Computed values

r2SCAN+rVV10 predicts that the band of the bend of OH bonded to Si (mixed with the Si-O stretch of O bonded to Ru and Si; motion of the slab's own bonds; the 2nd highest in wavenumber of 3 such; one mode per cell) at the reacting site after the step O-Ru(C5H5)(CO)2* + H2O → O-Ru(OH)(CO)2* + CpH (earlier: RuCpEt(CO)2 binds at O-H and loses Et as C2H6) on α-cristobalite SiO2(101) with 4.9 single silanols per nm² (1.6 nm² cell) (remark: such values missed their lab check in r2SCAN+rVV10; the product may have lower forms) has a harmonic wavenumber of 1021 cm-1.